DFT results

Pm-3m Sr3BiN(110) on P-3m1 Ho2O2Se(01-11)
functional: r2SCAN+rVV10
work of separation W<sub>sep</sub>: 0.422 J/m^2
shortest interfacial contact distance: 2.56 Å
interface dipole potential: -0.661 eV

F-43m HoNiSb(110) on Fd-3m Ca2Ta2O7(110)
functional: r2SCAN+rVV10 with HSE06 band edges
remark: 4f levels left out
ΔE<sub>v</sub> (HoNiSb relative to Ca<sub>2</sub>Ta<sub>2</sub>O<sub>7</sub>): 3.34 eV
ΔE<sub>c</sub> (HoNiSb relative to Ca<sub>2</sub>Ta<sub>2</sub>O<sub>7</sub>): 0.0419 eV

tetragonal NbAs (001)/cubic BaSnO<sub>3</sub> (110) Schottky contact
functional: r2SCAN+rVV10 with HSE06 band edges
remark: this method failed a lab check: a barrier's change between two metals on one substrate
Φ<sub>Bn</sub>: -0.728 eV
Φ<sub>Bp</sub>: 3.31 eV

orthorhombic SrSn (001) on top of tetragonal RbN<sub>3</sub> (100)
functional: r2SCAN+rVV10
shortest interfacial contact distance: 2.58 Å
interface dipole potential: 0.904 eV